Simulation summary

methylated amorphous SiO2 (a model of SiOCH), with 2.8 Si-CH3 and 1.4 OH per nm², aniline adsorbed, 1.45 nm² cell, gas at 10 Pa by transition-state theory on r²SCAN+rVV10 (remark: not checked against measurements; one patch of a glass that a learned potential made; the slab may have a lower form) → lg θeq for molecular adsorption at 250 °C, with no reactions considered -5.3